Computed values

Crystal & Symmetry & Functional & Electron effective mass for density of states calculations [m0] & N$_c$ at 300 K [cm^-3] & Splitting between the lowest and second-lowest conduction bands [eV] & Density of states effective mass of holes [m0] & Effective density of states at the valence band edge at 300 K [cm^-3] & VB1–VB2 splitting [eV] \\
\hline
C$_{16}$H$_{39}$NaO$_6$Si$_3$ & R3 & r2SCAN+rVV10 & 1.3 & 3.6e+19 & 0.69 & 20 & 2.3e+21 & 1.59 \\